{"formula": "BiIn2LuTe4", "sg": "P2/m", "xc": "vdW-DF-cx", "remark": "without LO-TO splitting", "ω_max(Γ) [cm-1]": 126}
{"formula": "C4Nb2TaW", "sg": "R3m", "xc": "DFT-LDA", "calculated E_gap [eV]": 0.00}
{"formula": "Bi6In2N", "sg": "Fm-3m", "xc": "GGA-PBEsol", "remark": "doubtful", "average DOS within approximately ±0.2 eV of the Fermi level [states/eV per atom]": 0.593}
{"formula": "FeHf2N", "sg": "P6_3/mmc", "xc": "PBEsol+SOC", "average DOS within approximately ±0.2 eV of the Fermi level [states/eV per atom]": 0.434, "largest on-site spin moment [μ_B]": 0.988, "max. abs. orbital moment on a single atom [μ_B]": 0.009}
{"formula": "AlIrMnNi", "sg": "Pmmm", "xc": "r2SCAN meta-GGA", "remark": "doubtful: it relaxed to a cell whose proportions differ from the given one's by over 8%", "average volume per atom [A^3/atom]": 13.1}
{"formula": "CaCl6Ti", "sg": "R-3m", "xc": "r2SCAN meta-GGA", "harmonic average of the effective mass of holes over crystal directions [m0]": 4.675}
{"formula": "FePt6Cd", "sg": "P4/mmm", "xc": "GGA-PBEsol", "formation enthalpy [eV per atom]": -0.20}
{"formula": "copper aluminate", "sg": "P-42m", "xc": "GGA-PBEsol", "total magnetic moment per atom [Bohr magnetons per atom]": 0.14}
{"formula": "CoPt5", "sg": "P4/mmm", "xc": "EAM (force field)", "C44 [GPa]": 86.22, "VRH Poisson's ratio": 0.383, "aggregate compressional wave velocity V_P [km s⁻¹]": 4.240, "polycrystalline transverse sound velocity [km s⁻¹]": 1.844, "elastic-constant Debye temperature T_D [K]": 255.3}
{"formula": "F6GaW", "sg": "F-43m", "xc": "WC", "average DOS within approximately ±0.2 eV of the Fermi level [states/eV per atom]": 1.795}
{"formula": "Cd4S3Te3Zn2", "sg": "Cm", "case": "-0.5% biaxial strain parallel to (001)", "xc": "HSE06 hybrid DFT", "average volume per atom [A^3/atom]": 27.8}
{"formula": "Co2Cu7", "sg": "P-31m", "xc": "EAM (force field)", "remark": "without LO-TO splitting", "ω_max(Γ) [cm-1]": 251}
{"formula": "ordered In0.6Ga0.4N", "sg": "I-4m2", "xc": "MACE-MPA-0 (machine-learned potential)", "bulk modulus K [GPa]": 122}
{"formula": "Fe7Mn3Ni2Pd2", "sg": "P4mm", "xc": "SevenNet-l3i5 (machine-learned potential)", "bulk modulus K [GPa]": 180}
{"formula": "GaNiSc", "sg": "P-62m", "case": "under uniaxial strain of -1.5% in the [1-100] direction", "xc": "r2SCAN meta-GGA", "remark": "doubtful", "average DOS within approximately ±0.2 eV of the Fermi level [states/eV per atom]": 0.672, "strain energy E_s [meV/atom]": 1.238}
{"formula": "Au2Mn", "sg": "I4/mmm", "experimental value": "saturation moment per atom 1.13 μB (tetragonal, in a saturating field, field-induced ferromagnetic state, fields up to 300 kOe, pulsed-field magnetization)", "xc": "MS-B86bl", "total magnetic moment per atom [Bohr magnetons per atom]": 1.38}
{"formula": "AuCoS2", "sg": "R-3m", "xc": "MACE-MPA-0 (machine-learned potential)", "lowest ω_opt(Γ) (< 0 if imaginary) [cm-1]": 77.26}
{"formula": "Sr2IrPt3Al4", "sg": "P-4m2", "xc": "PET-OMAD-S (machine-learned potential)", "lowest ω_opt(Γ) (< 0 if imaginary) [cm-1]": 54.19}
{"formula": "GdMn2Si2", "sg": "I4/mmm", "xc": "optPBE-vdW", "average volume per atom [A^3/atom]": 16.0}
{"formula": "Co2Si3Y3", "sg": "C2/m", "xc": "MACE-MPA-0 (machine-learned potential)", "lowest ω_opt(Γ) (< 0 if imaginary) [cm-1]": 68.10}
{"formula": "oxygen difluoride", "sg": "Pnma", "case": "pressure: 8 GPa", "xc": "HSEsol", "calculated E_gap [eV]": 4.75}
{"formula": "cubic PbZrO3", "sg": "Pm-3m", "xc": "r2SCAN+rVV10", "calculated direct band gap [eV]": 2.842}
{"formula": "C8H20Cl4Se2Sn", "sg": "P21/c", "case": "at 2 GPa", "xc": "HSE06+D3(BJ)", "remark": "doubtful", "harmonic average of the effective mass of holes over crystal directions [m0]": 2.567}
{"formula": "C4MoSi2Zr", "sg": "P3m1", "xc": "GGA-PBEsol", "average volume per atom [A^3/atom]": 12.3}